{"compound": "amorphous phase of In-Ga-Zn-O with 1:2:1 cation stoichiometry", "system": "nearest metal to an H on metal at an O vacancy holding one H (charge -1; with two electrons trapped on metals)", "method": "LAK on r²SCAN geometries", "remark": "such values missed their lab check; a learned potential made the glass; some sites may ionize in a larger cell; some sites aren't minima in HSE06; some sites include a lasting rearrangement of the glass; most sites are probably less stable than at charge +1", "⁷¹Ga QCC magnitude (C_Q), avg. of 15 sites where the metal is Ga [MHz]": 19.6, "smallest magnitude of the ⁷¹Ga quadrupole coupling constant C_Q over 15 sites where the metal is Ga [MHz]": 7.9, "upper end of the range of unsigned ⁷¹Ga quadrupole couplings C_Q at 15 such gallium sites [MHz]": 34.2, "site-to-site variation (1σ) in the magnitude of the ⁷¹Ga nuclear quadrupole coupling constant C_Q among 15 gallium sites [MHz]": 7.5, "mean abs. C_Q(⁷¹Ga), 9 GaO_3H_1 sites [MHz]": 21.3, "mean abs. C_Q(⁷¹Ga), 6 GaO_4H_1 sites [MHz]": 17.0}
{"compound": "amorphous phase of In-Ga-Zn-O with 2:1:1 cation stoichiometry", "system": "metal atom (of those within 4 Å) whose 1s level changes most at an O vacancy (charge +2)", "method": "LAK on r²SCAN geometries", "remark": "such values missed their lab check; a learned potential made the glass; most sites include a lasting rearrangement of the glass", "⁷¹Ga QCC magnitude (C_Q), avg. of 5 sites where the metal is Ga [MHz]": 25.7, "smallest magnitude of the ⁷¹Ga quadrupole coupling constant C_Q over 5 sites where the metal is Ga [MHz]": 12.1, "upper end of the range of unsigned ⁷¹Ga quadrupole couplings C_Q at 5 such gallium sites [MHz]": 39.7, "site-to-site variation (1σ) in the magnitude of the ⁷¹Ga nuclear quadrupole coupling constant C_Q among 5 gallium sites [MHz]": 12.5}